Within DFT (r2SCAN), tetragonal Cs3Au2Br (space group P4/mmm, tetragonal) is found to have a valence-band separation Ev1 − Ev2 of 0.56 eV.
tetragonal Na5TbW4O16 (space group I4_1/a, tetragonal) was studied in DFT (r2SCAN), where its valence-band separation Ev1 − Ev2 equals 0.00 eV.
monoclinic K2CaCu2Br6 (space group C2/m, monoclinic) was studied in r2SCAN+rVV10, where its valence-band separation Ev1 − Ev2 equals 0.06 eV.
C6H14N4O2 (space group C2/c) was studied in r2SCAN+rVV10, where its valence-band separation Ev1 − Ev2 equals 0.07 eV.
tetragonal Pb2OF2 (space group P4_2/nmc, tetragonal) was studied in DFT (r2SCAN), where its valence-band separation Ev1 − Ev2 equals 0.00 eV.
orthorhombic TiP2S6 (space group Fdd2, orthorhombic) was studied in r2SCAN+rVV10, where its valence-band separation Ev1 − Ev2 equals 0.16 eV.
monoclinic SrAg2Te2 (space group C2/c, monoclinic) was studied in r2SCAN+rVV10, where its valence-band separation Ev1 − Ev2 equals 0.50 eV.
Within r2SCAN+rVV10, orthorhombic RbZnO (space group Immm, orthorhombic) is found to have a valence-band separation Ev1 − Ev2 of 1.04 eV.
Within DFT (r2SCAN), trigonal Cs3Bi(PO4)2 (space group P-3m1, trigonal) is found to have a valence-band separation Ev1 − Ev2 of 0.00 eV.
monoclinic In4IBrCl2 (space group P2/m, monoclinic) was studied in r2SCAN+rVV10, where its valence-band separation Ev1 − Ev2 equals 0.13 eV.
Within r2SCAN+rVV10, monoclinic Tl2LaYS4 (space group P2/m, monoclinic) is found to have a valence-band separation Ev1 − Ev2 of 0.60 eV.
Within r2SCAN+rVV10, monoclinic Tl3Sn2TaS6 (space group C2/m, monoclinic) is found to have a valence-band separation Ev1 − Ev2 of 1.11 eV.